DFT results

crystal	symmetry	system	measured	theory	remark	result
Ba2Ir2SO3	Pm	-	-	DFT-PBEsol	-	heat of formation -1.43 eV/atom
indium orthoniobate	#12	(001) surface, thickness t = 13.3 Å	-	DFT-r2SCAN	-	theoretical bandgap 3.37 eV
B2 MnPd	#221	-	MnPd (CuAuI type, P4/mmm): ordered moment 4.4 μB (for Mn, 298 K, neutron diffraction)	MS0	not the ground state	density of states within about 0.4 eV of the Fermi energy 0.445 states/eV per atom; DOS spin polarization near E_F -29.20 %; largest single-site spin moment (m_max) 4.174 μB
cadmium thiochromite	#141	Al on the Cd site, 1 out of 4	-	DFT-PBEsol	-	substitution energy E_sub -0.62 eV
PrAgSb2	#129	(101) surface, thickness t = 8.0 Å	-	DFT-PBEsol	-	theoretical bandgap 0.00 eV
KTiS2	R3m	(11-20) surface, 3.5 Å film	-	DFT-r2SCAN	doubtful: the cell's symmetry or starting geometry may have kept it from a lower structure	density of states within about 0.2 eV of the Fermi energy 1.272 states/eV per atom
V2Cr2GaSe8	#44	(110) surface, thickness t = 5.0 Å	-	DFT-r2SCAN	-	ionization energy 5.40 eV
Fe5Co3PdNi	#99	-	-	DFT-r2SCAN	doubtful: it relaxed to a cell whose proportions differ from the given one's by over 8%	density of states within about 0.2 eV of the Fermi energy 0.707 states/eV per atom; DOS spin polarization near E_F -63.20 %; polycrystalline shear modulus in the Voigt-Reuss-Hill approximation 64.82 GPa; Young's modulus (Voigt–Reuss–Hill average) 174.4 GPa; C11 237.6 GPa; C12 144.5 GPa